Relaxed structures from a DFT study of these cases:
- a Ga dangling bond (backed by three N) with added SH near the interface of SiO2 on the polar faces of Al0.25Ga0.75N
- a Ga dangling bond (backed by three N) near the interface of SiO2 on the polar faces of Al0.25Ga0.75N

They can include metastable forms and reference structures, such as a clean host or a free molecule. Learned potentials proposed many of the starting structures, and made any amorphous part.

A periodic cell (Al20Ga59H6N75O73SSi33, charge -1, net moment 1 μB), relaxed in r2SCAN:
267
Lattice="11.4786 0 0 -0.4415 11.4701 0 0.8757 -0.6175 24.9292" pbc="T T T"
N 2.249 8.825 0.42
N 8.44 7.166 0.485
N 9.345 4.139 0.642
N 5.375 7.907 0.647
N 4.57 11.031 0.55
N 6.19 4.874 0.712
N 3.247 5.699 0.672
N 0.106 6.428 0.652
N 1.806 0.384 0.846
N 7.163 1.882 0.834
N 0.977 3.373 0.809
N 10.694 9.536 0.81
N 7.722 10.3 0.804
N 10.315 1.119 0.899
N 4.07 2.679 0.927
Ga 7.975 5.386 1.231
Ga 1.866 7.007 1.227
Ga 10.239 7.686 1.208
Ga 4.043 9.27 1.189
Ga 6.733 0.062 1.318
Ga 3.682 0.823 1.265
Ga 11.098 4.68 1.296
Al 4.965 6.152 1.345
Ga 7.159 8.495 1.289
Al 0.988 10.037 1.258
Al 0.533 1.638 1.433
Ga 8.949 2.375 1.37
Ga 2.726 3.96 1.391
Al 9.425 10.833 1.393
Ga 5.849 3.149 1.47
N 3.659 0.824 3.239
N 11.101 4.663 3.239
N 7.962 5.419 3.208
N 4.938 6.188 3.243
N 1.908 6.976 3.21
N 10.207 7.685 3.176
N 7.086 8.455 3.227
N 4.04 9.19 3.181
N 1.033 9.946 3.164
N 6.701 0.06 3.26
N 0.558 1.621 3.289
N 8.899 2.382 3.308
N 2.739 3.971 3.321
N 9.371 10.766 3.262
N 5.838 3.181 3.378
Ga 1.881 0.296 3.835
Ga 0.1 6.449 3.844
Al 5.35 7.954 3.846
Al 2.315 8.72 3.845
Ga 10.706 9.47 3.821
Ga 10.248 1.096 3.882
Ga 7.134 1.844 3.933
Ga 4.049 2.623 3.914
Ga 0.964 3.414 3.914
Ga 9.323 4.184 3.889
Al 6.247 4.947 3.899
Al 3.195 5.716 3.883
Ga 8.443 7.19 3.859
Ga 7.585 10.246 3.88
Ga 4.499 10.986 3.882
N 1.855 0.294 5.77
N 10.224 1.079 5.806
N 4.032 2.611 5.85
N 0.92 3.415 5.84
N 9.363 4.185 5.828
N 6.243 4.938 5.791
N 3.156 5.71 5.783
N 0.116 6.409 5.809
N 8.436 7.203 5.801
N 5.326 7.98 5.754
N 2.331 8.682 5.759
N 10.681 9.468 5.756
N 7.526 10.27 5.825
N 4.51 10.959 5.837
N 7.101 1.799 5.861
Al 6.666 0.047 6.449
Ga 3.617 0.795 6.441
Ga 0.528 1.584 6.401
Ga 8.889 2.37 6.408
Ga 2.706 3.918 6.447
Al 11.102 4.66 6.426
Al 1.856 6.936 6.407
Ga 10.219 7.691 6.41
Al 4.052 9.21 6.438
Ga 0.977 9.968 6.388
Ga 9.335 10.742 6.388
Ga 5.815 3.151 6.469
Ga 7.998 5.425 6.495
Ga 4.922 6.201 6.501
Ga 7.09 8.463 6.461
N 6.638 0.063 8.337
N 0.538 1.532 8.325
N 8.872 2.364 8.317
N 11.091 4.62 8.307
N 1.857 6.894 8.304
N 10.18 7.693 8.338
N 4.08 9.179 8.345
N 0.967 10.002 8.318
N 9.316 10.726 8.312
N 3.57 0.827 8.378
N 5.784 3.188 8.414
N 2.732 3.858 8.392
N 7.948 5.399 8.443
N 7.039 8.425 8.414
N 4.957 6.184 8.499
Al 1.828 0.278 8.933
Ga 10.196 1.071 8.87
Al 4.049 2.598 8.926
Ga 11.523 6.42 8.918
Ga 7.527 10.236 8.946
Ga 7.118 1.854 8.994
Ga 0.933 3.33 8.98
Ga 9.325 4.125 9.011
Ga 2.278 8.703 8.95
Ga 10.672 9.471 8.961
Ga 4.441 10.989 9.041
Al 6.242 4.91 9.137
Ga 3.175 5.623 9.075
Ga 8.423 7.195 9.082
Al 5.331 7.954 9.134
N 1.766 0.274 10.78
N 10.154 1.089 10.769
N 4.071 2.6 10.758
N 11.543 6.44 10.827
N 7.183 1.853 10.922
N 0.881 3.233 10.936
N 9.353 4.058 10.933
N 2.261 8.615 10.865
N 10.625 9.489 10.893
N 7.529 10.257 10.867
N 8.434 7.199 11.021
N 4.382 10.959 11.029
N 6.27 4.912 11.099
N 5.287 7.995 11.088
N 3.094 5.586 11.151
Al 1.772 6.896 11.295
Ga 9.307 10.777 11.281
Al 0.416 1.423 11.415
Ga 6.639 0.084 11.529
Ga 3.495 0.856 11.474
Al 8.923 2.311 11.547
Ga 11.127 4.638 11.493
Ga 5.796 3.059 11.554
Ga 2.666 3.661 11.559
Ga 8.128 5.385 11.706
Ga 10.223 7.719 11.674
Ga 7.128 8.508 11.68
Al 3.882 9.198 11.677
Ga 0.927 9.978 11.652
Ga 4.922 6.177 11.838
O 11.513 0.774 13.011
O 9.259 2.109 13.243
O 5.454 2.38 13.201
O 11.556 5.141 13.204
H 10.47 7.846 13.179
O 6.888 -0.074 13.29
O 3.191 9.091 13.285
S 2.772 1.967 13.363
O 8.891 5.371 13.373
O 7.482 8.93 13.432
H 1.493 1.496 13.468
O 4.997 6.194 13.68
Si 10.221 1.038 13.97
O 8.975 11.059 14.036
Si 7.431 10.408 14.082
Si 10.282 5.306 14.184
Si 5.588 2.586 14.775
O 6.819 3.633 14.936
Si 3.296 9.278 14.884
O 4.148 10.631 15.059
O 10.401 4.062 15.218
Si 4.445 6.448 15.176
O 10.366 6.598 15.207
O 10.881 1.54 15.374
O 4.216 3.205 15.374
O 3.093 5.517 15.382
O 4.04 7.98 15.456
O 1.447 3.341 15.639
O 6.796 10.425 15.583
O 5.93 1.291 15.687
O 1.944 9.416 15.802
Si 5.831 -0.3 15.929
Si 11.353 2.999 15.946
Si 2.925 3.99 15.917
O 8.145 5.568 16.11
Si 7.537 4.061 16.292
O 5.492 6.221 16.418
Si 9.281 6.711 16.388
O 8.835 8.279 16.559
O 11.047 9.743 16.738
O 8.559 2.926 16.816
Si 1.102 9.411 17.182
Si 9.599 9.438 17.407
O 5.003 10.789 17.45
O 3.079 3.937 17.503
O 6.424 4.107 17.489
O 11.023 3.031 17.552
O 8.692 10.763 17.68
Si 5.954 5.613 17.852
O 9.838 6.303 17.862
O 1.161 7.988 18.008
Si 9.499 2.936 18.137
O 1.623 10.573 18.228
O 7.254 6.239 18.646
Si 3.338 4.715 18.865
O 4.693 5.612 18.858
O 9.971 8.927 18.907
Si 5.55 -0.289 19
Si 8.659 0.098 19.032
O 9.284 1.583 18.979
Si 8.795 5.787 18.998
O 9.047 4.181 19.09
O 2.08 5.684 19.108
O 7.079 0.147 19.248
O 4.645 1.036 19.253
Si 1.563 7.181 19.37
Si 1.819 -0.296 19.725
O 2.164 1.279 19.877
O 3.509 3.528 19.928
O 4.65 9.864 19.864
O 2.783 7.99 20.043
Si 3.634 1.942 20.143
Si 10.099 9.857 20.231
O 11.335 10.887 20.158
O 8.79 10.783 20.338
O 9.173 6.479 20.401
O 11.808 6.947 20.419
Si 3.435 9.275 20.767
O 2.319 10.447 20.827
Si 10.406 7.168 21.177
O 10.242 8.762 21.393
O 4.232 1.914 21.638
O 5.782 -0.229 22.073
O 3.7 8.791 22.311
Si 5.205 1.147 22.638
O 10.243 6.505 22.69
O 6.18 8.615 23.112
O 5.339 4.199 23.177
O 11.475 4.218 23.25
O 1.606 7.279 23.164
O 10.149 1.894 23.34
O 8.755 4.094 23.323
O 2.728 4.687 23.294
O 6.395 1.932 23.415
O 7.411 6.247 23.366
O 8.159 -0.57 23.535
O 1.517 0.869 23.464
O 4.664 6.604 23.49
O 8.731 8.327 23.512
Si 2.684 8.389 23.535
Ga 5.976 10.342 23.5
Ga 1.157 5.556 23.628
O 10.297 10.352 23.611
Ga 6.994 3.72 23.705
Si 8.964 6.75 23.677
O 1.898 9.831 23.654
O 4.108 0.555 23.762
Si 10.174 3.44 23.754
Si 4.177 5.069 23.796
Si 6.141 7.216 23.796
Ga 11.246 0.592 23.853
Si 2.656 -0.094 24.017
Si 8.821 9.851 23.967
H 7.993 1.238 24.739
H 1.882 2.739 24.713
H 11.522 9.011 24.719
H 5.057 2.119 24.847

A periodic cell (Al20Ga59H6N75O73SSi33), relaxed in r2SCAN:
267
Lattice="11.4786 0 0 -0.4415 11.4701 0 0.8757 -0.6175 24.9292" pbc="T T T"
N 2.294 8.831 0.443
N 8.486 7.174 0.486
N 4.623 11.05 0.57
N 9.397 4.15 0.667
N 6.237 4.887 0.735
N 3.297 5.71 0.702
N 0.156 6.438 0.688
N 5.418 7.927 0.669
N 1.032 3.385 0.836
N 10.744 9.55 0.836
N 7.778 10.321 0.83
N 1.869 0.403 0.874
N 10.37 1.126 0.919
N 7.218 1.895 0.855
N 4.129 2.688 0.944
Ga 8.026 5.4 1.243
Ga 10.286 7.701 1.223
Ga 4.093 9.291 1.208
Ga 6.785 0.076 1.34
Ga 3.744 0.836 1.289
Ga 11.15 4.69 1.321
Ga 1.919 7.02 1.253
Ga 7.212 8.512 1.299
Al 1.042 10.052 1.274
Ga 9.006 2.384 1.389
Ga 2.785 3.968 1.411
Al 5.018 6.169 1.364
Al 9.479 10.846 1.423
Al 0.588 1.649 1.452
Ga 5.907 3.163 1.491
N 8.028 5.439 3.229
N 1.975 6.996 3.239
N 10.27 7.706 3.2
N 7.157 8.474 3.247
N 4.109 9.211 3.213
N 1.1 9.962 3.188
N 6.774 0.074 3.29
N 3.732 0.838 3.267
N 0.625 1.633 3.312
N 8.967 2.393 3.331
N 2.811 3.984 3.346
N 11.166 4.678 3.266
N 5.008 6.207 3.267
N 9.441 10.781 3.294
N 5.909 3.195 3.404
Ga 1.955 0.31 3.849
Ga 10.778 9.488 3.847
Ga 10.317 1.11 3.908
Ga 4.123 2.635 3.933
Ga 1.032 3.428 3.925
Ga 9.384 4.198 3.902
Al 6.317 4.963 3.916
Al 3.266 5.734 3.895
Ga 0.164 6.47 3.853
Ga 8.509 7.21 3.883
Al 5.427 7.974 3.862
Al 2.385 8.741 3.868
Ga 7.66 10.261 3.908
Ga 4.575 11.005 3.91
Ga 7.205 1.857 3.957
N 1.951 0.312 5.79
N 10.311 1.096 5.838
N 9.43 4.201 5.844
N 6.323 4.953 5.816
N 3.241 5.734 5.799
N 0.19 6.437 5.825
N 8.516 7.229 5.838
N 5.425 8.003 5.779
N 2.415 8.708 5.795
N 10.772 9.493 5.793
N 7.186 1.814 5.892
N 4.12 2.622 5.876
N 0.998 3.434 5.855
N 7.625 10.29 5.865
N 4.607 10.983 5.881
Ga 0.622 1.595 6.41
Ga 8.975 2.385 6.432
Ga 2.791 3.937 6.434
Al 11.17 4.685 6.412
Al 1.932 6.953 6.406
Ga 10.3 7.72 6.435
Al 4.15 9.229 6.444
Ga 1.063 10.002 6.418
Ga 9.431 10.765 6.436
Al 6.774 0.064 6.487
Ga 3.704 0.811 6.467
Ga 5.904 3.164 6.488
Ga 8.078 5.448 6.515
Ga 5.013 6.226 6.507
Ga 7.182 8.495 6.508
N 0.666 1.542 8.332
N 8.967 2.372 8.345
N 11.151 4.657 8.284
N 1.939 6.91 8.314
N 6.781 0.074 8.39
N 3.68 0.841 8.434
N 5.875 3.197 8.448
N 2.827 3.881 8.375
N 10.27 7.735 8.377
N 4.195 9.193 8.36
N 1.082 10.046 8.371
N 9.452 10.755 8.372
N 8.029 5.428 8.472
N 5.06 6.217 8.518
N 7.145 8.473 8.483
Ga 10.333 1.114 8.917
Al 4.133 2.632 8.923
Ga 1.001 3.365 8.921
Ga 0.112 6.434 8.911
Ga 2.392 8.717 8.89
Al 1.936 0.322 8.998
Ga 7.22 1.874 9.041
Ga 9.403 4.139 9.01
Ga 3.279 5.637 9.034
Ga 10.791 9.498 9.017
Ga 4.586 10.996 9.022
Ga 8.515 7.221 9.116
Ga 7.693 10.27 9.052
Al 6.325 4.921 9.151
Al 5.439 7.98 9.17
N 10.349 1.18 10.791
N 4.112 2.647 10.78
N 0.929 3.299 10.813
N 0.146 6.454 10.838
N 2.388 8.605 10.814
N 1.953 0.299 10.94
N 9.408 4.073 10.933
N 7.27 1.873 10.993
N 10.86 9.504 10.979
N 7.787 10.301 10.992
N 4.557 10.962 11.03
N 6.322 4.901 11.119
N 3.194 5.614 11.097
N 8.535 7.224 11.065
Al 1.873 6.885 11.172
N 5.367 8.042 11.166
Ga 3.75 0.889 11.368
Ga 11.182 4.646 11.443
Ga 2.679 3.739 11.492
Ga 1.177 9.958 11.544
Ga 9.616 10.885 11.474
Ga 6.835 0.08 11.6
Al 0.569 1.488 11.636
Al 9.047 2.317 11.567
Ga 5.848 3.049 11.621
Ga 8.172 5.387 11.685
Ga 10.338 7.726 11.706
Al 3.945 9.266 11.65
Ga 4.997 6.181 11.842
Ga 7.26 8.552 11.757
O 11.249 0.216 12.959
O 5.187 2.136 13.126
O 2.589 9.618 13.068
O 11.469 5.023 13.224
H 10.592 7.834 13.217
O 9.334 1.954 13.254
S 1.95 2.458 13.328
O 6.89 -0.136 13.369
O 8.794 5.245 13.383
H 1.046 3.46 13.548
O 7.486 8.886 13.543
O 4.989 6.048 13.676
Si 10.173 0.84 14.076
Si 10.179 5.206 14.192
Si 7.345 10.334 14.255
O 8.82 11.029 14.506
Si 5.347 2.439 14.713
Si 2.945 9.393 14.688
O 6.537 3.557 14.8
O 3.589 7.924 14.767
O 4.022 10.56 14.868
Si 4.239 6.462 15.046
O 10.274 3.973 15.231
O 10.233 6.529 15.167
O 10.983 1.483 15.331
O 3.93 2.987 15.264
O 2.995 5.422 15.321
O 5.755 1.196 15.663
O 6.531 10.269 15.669
O 1.793 9.5 15.807
Si 5.591 -0.392 15.905
O 1.285 3.404 15.928
O 7.891 5.629 15.929
Si 11.211 2.947 16.028
Si 2.824 3.93 15.956
Si 7.251 4.133 16.127
Si 9.086 6.702 16.287
O 5.148 6.573 16.419
O 8.711 8.288 16.459
O 8.248 3.016 16.733
O 10.916 9.759 16.686
O 6.084 4.302 17.247
Si 0.949 9.45 17.196
Si 9.459 9.448 17.326
O 4.569 10.734 17.369
O 3.208 3.93 17.496
O 10.701 2.938 17.575
O 8.563 10.779 17.58
Si 5.705 5.79 17.76
O 9.606 6.25 17.758
O 1.05 8.002 17.961
Si 9.148 2.948 18.083
O 1.447 10.598 18.256
O 7.054 6.335 18.523
O 9.822 8.941 18.831
Si 5.277 -0.337 18.91
Si 8.422 0.055 18.921
O 8.873 1.598 18.904
Si 3.238 4.724 18.874
O 4.543 5.695 18.882
Si 8.561 5.814 18.924
O 6.84 -0.031 19.033
O 8.72 4.198 19.038
O 1.917 5.645 18.994
O 4.481 1.047 19.205
Si 1.415 7.146 19.31
Si 1.643 -0.309 19.777
O 4.408 9.859 19.83
O 3.348 3.534 19.948
O 2.056 1.244 19.994
O 2.637 7.902 20.036
O 11.13 10.924 20.142
Si 3.526 1.944 20.169
Si 9.906 9.871 20.164
O 8.578 10.775 20.235
O 8.992 6.495 20.314
O 11.636 6.938 20.325
Si 3.249 9.208 20.755
O 2.081 10.329 20.854
Si 10.238 7.167 21.093
O 10.05 8.762 21.315
O 4.245 1.922 21.611
O 5.81 -0.217 22.058
O 3.645 8.749 22.271
Si 5.229 1.162 22.618
O 10.149 6.498 22.599
O 6.158 8.638 23.132
O 5.369 4.215 23.198
O 1.585 7.297 23.212
O 11.485 4.268 23.264
O 2.76 4.693 23.328
O 6.419 1.946 23.398
O 10.204 1.909 23.363
O 8.783 4.1 23.358
O 7.408 6.258 23.383
O 1.562 0.878 23.492
O 4.673 6.622 23.522
Ga 6.016 10.376 23.497
O 8.203 -0.557 23.551
O 8.729 8.336 23.558
Si 2.697 8.384 23.558
O 10.339 10.35 23.611
Ga 7.022 3.726 23.719
Ga 1.195 5.565 23.662
Si 8.962 6.753 23.678
O 1.948 9.842 23.702
O 4.149 0.574 23.76
Si 10.21 3.455 23.777
Si 4.21 5.08 23.826
Si 6.152 7.239 23.818
Ga 11.29 0.591 23.868
Si 2.706 -0.079 24.044
Si 8.863 9.863 23.989
H 1.938 2.752 24.74
H 11.569 9.028 24.745
H 8.051 1.249 24.759
H 5.118 2.12 24.862

A periodic cell (Al20Ga59H6N75O73SSi33), relaxed in r2SCAN:
267
Lattice="11.4786 0 0 -0.4415 11.4701 0 0.8757 -0.6175 24.9292" pbc="T T T"
N 2.25 8.833 0.434
N 8.441 7.173 0.491
N 4.57 11.041 0.561
N 9.346 4.148 0.657
N 6.19 4.885 0.726
N 3.248 5.709 0.685
N 0.108 6.438 0.666
N 5.374 7.917 0.657
N 7.164 1.892 0.848
N 0.978 3.382 0.823
N 10.694 9.544 0.826
N 7.722 10.31 0.819
N 1.81 0.395 0.861
N 10.316 1.128 0.914
N 4.072 2.688 0.941
Ga 7.976 5.396 1.235
Ga 1.868 7.017 1.236
Ga 10.238 7.695 1.214
Ga 4.043 9.281 1.195
Ga 6.732 0.071 1.323
Ga 3.684 0.832 1.272
Ga 11.099 4.689 1.303
Ga 7.159 8.504 1.292
Al 0.99 10.046 1.263
Al 0.534 1.646 1.442
Ga 8.95 2.383 1.379
Ga 2.728 3.969 1.398
Al 4.966 6.163 1.353
Al 9.426 10.842 1.403
Ga 5.851 3.159 1.479
N 7.964 5.427 3.22
N 1.91 6.984 3.227
N 10.209 7.693 3.19
N 7.088 8.463 3.237
N 4.042 9.199 3.196
N 1.035 9.954 3.18
N 6.704 0.068 3.272
N 3.661 0.832 3.255
N 0.561 1.627 3.304
N 8.901 2.389 3.322
N 2.742 3.979 3.333
N 11.104 4.67 3.251
N 4.941 6.197 3.256
N 9.374 10.773 3.278
N 5.841 3.189 3.392
Ga 1.885 0.303 3.841
Ga 0.102 6.456 3.846
Ga 10.71 9.477 3.827
Ga 10.25 1.104 3.888
Ga 7.135 1.851 3.938
Ga 4.052 2.632 3.917
Ga 0.967 3.422 3.917
Ga 9.325 4.192 3.893
Al 6.25 4.955 3.905
Al 3.198 5.722 3.888
Ga 8.443 7.198 3.863
Al 5.354 7.962 3.85
Al 2.318 8.728 3.853
Ga 7.586 10.252 3.883
Ga 4.503 10.994 3.886
N 1.861 0.299 5.788
N 10.229 1.085 5.821
N 0.924 3.421 5.85
N 9.365 4.192 5.838
N 6.246 4.946 5.804
N 3.161 5.714 5.795
N 0.117 6.413 5.822
N 8.437 7.21 5.813
N 5.332 7.987 5.766
N 2.334 8.689 5.781
N 10.687 9.474 5.774
N 7.529 10.275 5.838
N 7.104 1.805 5.873
N 4.037 2.619 5.861
N 4.516 10.966 5.851
Ga 3.628 0.804 6.438
Ga 0.533 1.593 6.399
Ga 8.891 2.379 6.408
Ga 2.71 3.921 6.449
Al 11.104 4.662 6.427
Al 1.857 6.935 6.403
Ga 10.219 7.692 6.405
Al 4.062 9.218 6.438
Ga 0.981 9.976 6.391
Ga 9.335 10.749 6.386
Al 6.673 0.054 6.455
Ga 5.82 3.158 6.472
Ga 8.002 5.432 6.499
Ga 4.928 6.209 6.503
Ga 7.094 8.47 6.468
N 0.55 1.539 8.334
N 8.877 2.369 8.321
N 11.095 4.619 8.315
N 1.859 6.888 8.312
N 10.177 7.693 8.345
N 9.318 10.731 8.322
N 6.648 0.068 8.351
N 3.584 0.837 8.387
N 5.79 3.194 8.426
N 2.734 3.859 8.403
N 7.041 8.433 8.434
N 4.088 9.185 8.36
N 0.974 10.008 8.351
N 7.954 5.407 8.454
N 4.962 6.195 8.515
Al 1.849 0.307 8.911
Ga 10.204 1.081 8.862
Al 4.058 2.608 8.931
Ga 11.517 6.416 8.914
Ga 2.299 8.682 8.901
Ga 10.651 9.466 8.928
Ga 7.126 1.862 8.999
Ga 0.935 3.334 8.989
Ga 9.327 4.128 9.013
Ga 7.531 10.242 8.96
Ga 4.454 11.001 9.044
Al 6.249 4.916 9.139
Ga 3.185 5.618 9.071
Ga 8.419 7.199 9.092
Al 5.337 7.962 9.152
N 1.801 0.272 10.796
N 10.176 1.097 10.758
N 4.072 2.61 10.77
N 11.53 6.435 10.824
N 7.196 1.861 10.932
N 9.357 4.058 10.939
N 2.246 8.602 10.861
N 10.647 9.487 10.908
N 7.559 10.261 10.889
N 0.885 3.216 10.958
N 8.435 7.217 11.038
N 4.396 10.971 11.038
N 6.277 4.921 11.103
N 5.263 8.018 11.124
N 3.096 5.589 11.151
Al 1.757 6.86 11.292
Ga 0.964 9.961 11.257
Ga 9.331 10.801 11.299
Ga 6.665 0.094 11.545
Ga 3.549 0.88 11.515
Al 0.416 1.408 11.451
Al 8.94 2.31 11.547
Ga 11.125 4.628 11.508
Ga 5.809 3.069 11.563
Ga 2.667 3.667 11.563
Ga 8.132 5.389 11.706
Ga 10.221 7.693 11.697
Ga 7.128 8.523 11.713
Al 3.867 9.241 11.7
Ga 4.928 6.177 11.844
O 11.489 0.587 12.981
O 9.33 2.072 13.225
O 5.421 2.361 13.189
O 11.595 5.172 13.2
H 10.547 7.899 13.181
O 2.937 9.341 13.221
O 6.906 -0.054 13.303
O 8.94 5.412 13.347
S 2.749 1.948 13.387
H 1.486 1.451 13.481
O 7.456 8.939 13.466
O 4.992 6.153 13.675
Si 10.244 0.98 13.985
Si 7.406 10.414 14.132
O 8.952 11.047 14.145
Si 10.315 5.329 14.185
Si 5.57 2.619 14.761
Si 3.207 9.387 14.834
O 6.816 3.657 14.875
O 4.117 10.698 15.002
Si 4.413 6.5 15.146
O 10.403 4.061 15.184
O 10.389 6.616 15.205
O 3.987 8.048 15.224
O 10.958 1.546 15.332
O 4.201 3.28 15.318
O 3.065 5.58 15.399
O 1.449 3.385 15.637
O 6.725 10.44 15.609
O 5.894 1.336 15.693
O 1.922 9.484 15.827
Si 5.771 -0.257 15.933
Si 11.361 3.015 15.932
Si 2.92 4.043 15.919
O 8.127 5.621 16.045
Si 7.516 4.117 16.236
O 5.435 6.367 16.42
Si 9.274 6.746 16.363
O 8.835 8.315 16.522
O 11.032 9.789 16.732
O 8.528 2.982 16.777
Si 1.077 9.461 17.209
O 6.372 4.186 17.397
Si 9.582 9.473 17.39
O 4.888 10.828 17.434
O 10.991 3.039 17.526
O 3.099 3.957 17.499
O 8.667 10.792 17.646
Si 5.92 5.683 17.82
O 9.812 6.326 17.836
O 1.143 8.027 18.007
Si 9.46 2.966 18.106
O 1.589 10.616 18.257
O 7.234 6.279 18.608
O 4.678 5.644 18.848
O 9.226 1.612 18.938
Si 3.325 4.744 18.866
O 9.948 8.962 18.89
Si 5.492 -0.26 18.988
Si 8.617 0.121 18.997
Si 8.768 5.816 18.976
O 9.011 4.209 19.06
O 2.06 5.713 19.083
O 7.034 0.153 19.185
O 4.611 1.075 19.262
Si 1.54 7.207 19.367
Si 1.784 -0.264 19.761
O 2.136 1.308 19.922
O 3.48 3.562 19.937
O 4.606 9.897 19.86
O 2.76 8.009 20.047
Si 3.608 1.977 20.166
Si 10.057 9.886 20.222
O 11.296 10.915 20.179
O 8.746 10.812 20.307
O 9.148 6.499 20.38
O 11.78 6.978 20.409
Si 3.405 9.295 20.774
O 2.282 10.461 20.852
Si 10.374 7.191 21.164
O 10.187 8.784 21.38
O 4.227 1.947 21.653
O 5.78 -0.206 22.075
O 3.689 8.806 22.313
Si 5.2 1.168 22.646
O 10.221 6.52 22.674
O 6.17 8.63 23.123
O 5.341 4.219 23.187
O 1.602 7.289 23.177
O 8.755 4.111 23.342
O 11.47 4.236 23.264
O 2.727 4.693 23.309
O 6.39 1.948 23.43
O 10.146 1.905 23.357
O 7.401 6.257 23.374
O 8.159 -0.558 23.55
O 1.516 0.879 23.482
O 4.652 6.621 23.504
O 8.721 8.335 23.531
Si 2.684 8.397 23.543
Ga 5.974 10.36 23.499
Ga 1.158 5.567 23.637
O 10.297 10.358 23.627
Ga 6.993 3.735 23.713
Si 8.956 6.756 23.679
O 1.898 9.838 23.678
O 4.108 0.566 23.771
Si 10.173 3.452 23.767
Si 4.175 5.082 23.807
Si 6.134 7.229 23.804
Ga 11.244 0.599 23.862
Si 2.657 -0.084 24.03
Si 8.819 9.859 23.979
H 1.883 2.746 24.726
H 11.522 9.021 24.734
H 7.995 1.249 24.752
H 5.064 2.127 24.86
